crystal, case, method, remark, result
amorphous In-Ga mixed oxide with a molar In-to-Ga ratio of 1:1, "O atom (bonded to 3 In and 1 Ga; to 2 In and 1 Ga without the defect; 3.32 Å from the defect) at interstitial H (charge +1; as a hydroxyl; nearest metals In at 2.7 Å, In at 2.7 Å, Ga at 2.8 Å, In at 2.8 Å and In at 2.9 Å)", HSE06 on r²SCAN geometries, such values missed their lab check; a learned potential made the glass; includes a lasting rearrangement of the glass, nuclear quadrupole coupling constant C_Q of ¹⁷O -2.07 MHz
"a-InGaZnO4 (low density, 4.75 g/cc)", "O atom (bonded to 2 In and 2 Ga at 1.99 to 2.27 Å), defect-free, melt-quenched sample 5", DFT-r2SCAN, such values missed their lab check; a learned potential made the glass, nuclear quadrupole coupling constant C_Q of ¹⁷O 2.41 MHz; asymmetry parameter of the nuclear quadrupole interaction 0.70
amorphous In2O3 (a-In2O3), "O atom (bonded to 4 In; 3.98 Å from the defect) (the lower in coupling of 2 such) at an O vacancy holding one H (charge +1; as H on metal; the missing O was bonded to 3 In; nearest metals In at 2.3 Å, In at 2.7 Å, In at 2.8 Å, In at 2.8 Å and In at 3.6 Å)", HSE06 on r²SCAN geometries, such values missed their lab check; a learned potential made the glass, nuclear quadrupole coupling constant C_Q of ¹⁷O -2.19 MHz
a-In–Ga–Zn–O with cation ratio In:Ga:Zn = 2:1:1, "O atom (bonded to 2 In and 1 Ga at 1.82 to 2.23 Å), defect-free, melt-quenched sample 1", HSE06 on r²SCAN geometries, such values missed their lab check; a learned potential made the glass, nuclear quadrupole coupling constant C_Q of ¹⁷O 4.66 MHz
a-In–Ga–Zn–O with cation ratio In:Ga:Zn = 5:1:3, "O atom (bonded to 3 In and 1 Zn; 3.28 Å from the defect) at an O vacancy (charge 0; the missing O was bonded to 1 Ga and 2 Zn; nearest metals Ga at 1.6 Å, Zn at 1.7 Å, Zn at 1.8 Å, In at 3.0 Å and Ga at 3.4 Å)", HSE06 on r²SCAN geometries, such values missed their lab check; a learned potential made the glass, nuclear quadrupole coupling constant C_Q of ¹⁷O 2.65 MHz
a-In–Ga–Zn–O with cation ratio In:Ga:Zn = 1:2:1, "O atom (bonded to 2 In, 1 Ga and 1 Zn; 3.10 Å from the defect) at an O vacancy holding two H (charge 0; as two H on metals; the missing O was bonded to 3 In; nearest metals In at 2.1 Å, In at 2.1 Å, In at 2.1 Å, Ga at 3.2 Å and Zn at 3.7 Å)", HSE06 on r²SCAN geometries, such values missed their lab check; a learned potential made the glass, nuclear quadrupole coupling constant C_Q of ¹⁷O 2.04 MHz
amorphous Ga2O3 (a-Ga2O3), "O atom (bonded to 3 Ga at 1.85 to 1.98 Å), defect-free, melt-quenched sample 2", r²SCAN with semicore states, such values missed their lab check; a learned potential made the glass, nuclear quadrupole coupling constant C_Q of ¹⁷O 3.90 MHz
amorphous Ga-Zn oxide (Ga:Zn = 1:5), "O atom (bonded to 1 Ga and 2 Zn; 3.72 Å from the defect) at interstitial H (charge -1; as H on metal; nearest metals Zn at 1.6 Å, Zn at 1.7 Å, Zn at 3.2 Å, Zn at 3.2 Å and Zn at 3.2 Å)", HSE06 on r²SCAN geometries, "such values missed their lab check; a learned potential made the glass; usually not the lowest form at this charge; the sign means little, as η is near 1", nuclear quadrupole coupling constant C_Q of ¹⁷O -4.94 MHz
a-In–Ga–Zn–O with cation ratio In:Ga:Zn = 3:1:2, "O atom (bonded to 3 In and 1 Zn; 3.65 Å from the defect) at an O vacancy (charge +2; the missing O was bonded to 3 In and 1 Zn; nearest metals In at 2.4 Å, In at 2.4 Å, In at 2.4 Å, Zn at 2.9 Å and In at 3.2 Å)", DFT-r2SCAN, such values missed their lab check; a learned potential made the glass, nuclear quadrupole coupling constant C_Q of ¹⁷O 2.85 MHz; asymmetry parameter of the nuclear quadrupole interaction 0.88
a-In–Ga–Zn–O with cation ratio In:Ga:Zn = 2:2:1, "O atom (bonded to 1 Ga and 2 Zn at 1.85 to 2.01 Å), defect-free, melt-quenched sample 2", HSE06 on r²SCAN geometries, "such values missed their lab check; a learned potential made the glass; the sign means little, as η is near 1", nuclear quadrupole coupling constant C_Q of ¹⁷O -4.65 MHz
amorphous In-Ga mixed oxide with a molar In-to-Ga ratio of 1:5, "O atom (bonded to 1 In and 2 Ga at 1.84 to 2.09 Å), defect-free, melt-quenched sample 1", HSE06 on r²SCAN geometries, such values missed their lab check; a learned potential made the glass, nuclear quadrupole coupling constant C_Q of ¹⁷O 5.26 MHz
amorphous In-Ga mixed oxide with a molar In-to-Ga ratio of 3:1, "O atom (bonded to 3 In and 1 Ga at 1.81 to 2.55 Å), defect-free, melt-quenched sample 1", HSE06 on r²SCAN geometries, such values missed their lab check; a learned potential made the glass, nuclear quadrupole coupling constant C_Q of ¹⁷O 4.22 MHz